ordered Si$_{0.5}$Sn$_{0.5}$ (Iba2) by r2SCAN (remark: doubtful; metallic, and in good metals electrons carry most of the heat; the lattice part leaves out scattering by electrons, so may be too high) → κ$_l$,avg (300 K, no isotope scattering) 9.293 W m⁻¹ K⁻¹